* CdSnN2 (space group Pna21): r²SCAN+rVV10 net spin moment 0.00 Bohr magnetons per atom